Simulation summary

Crystal  Space group  Case  Theory  a-axis lattice constant [angstrom]  c-axis lattice parameter [angstrom]  d_avg (doped site to nearest atom) [angstrom]  Atomic volume change ΔΩ/Ω_0 [%]
rhombohedral ZnSiCS  R3m, rhombohedral  C-site N (NC), on 1 of 7 sublattice sites  PBE  3.509  18.62  1.661  -0.411